Calculated properties

crystal  system  functional  remark  ¹⁷O C_Q [MHz]
non-crystalline In–Ga–Zn oxide with [In]:[Ga]:[Zn] = 3:2:1  O atom (bonded to 2 In, 1 Ga and 1 Zn; 3.63 Å from the defect) at interstitial H (charge -1; as a hydroxyl; nearest metals In at 2.6 Å, In at 2.6 Å, Ga at 2.7 Å, In at 2.7 Å and Ga at 3.0 Å)  HSE06 on r2SCAN geometries  such values missed their lab check; a learned potential made the glass; it may ionize in a larger cell; metals trap two of the electrons, and in HSE06 such forms are almost never as stable as charge +1  -2.65
non-crystalline In–Ga–Zn oxide with [In]:[Ga]:[Zn] = 10:1:1  O atom (bonded to 3 In and 1 Zn; 3.17 Å from the defect) at interstitial H (charge -1; as a hydroxyl; nearest metals In at 2.3 Å, Zn at 2.4 Å, In at 2.5 Å, In at 2.7 Å and In at 2.9 Å)  LAK on r2SCAN geometries  such values missed their lab check; a learned potential made the glass; it may ionize in a larger cell; metals trap two of the electrons, and in HSE06 such forms are almost never as stable as charge +1; includes a lasting rearrangement of the glass  3.01